Calculated properties

Calculations on CuCe₂CsTe₄ (Cmcm) with r²SCAN+rVV10 yield a volume per atom of 35 Å3/atom.
Calculations on PuCr₂Na₃S₆ (C2/m) with r²SCAN yield a volume per atom of 20 Å3/atom.
With r²SCAN, we obtain for Ga₂CuPt₄Cr (P4/mmm) a volume per atom of 14 Å3/atom.
With r²SCAN+U, we obtain for Cs2LiCeCl6 (Fm-3m) a volume per atom of 31 Å3/atom.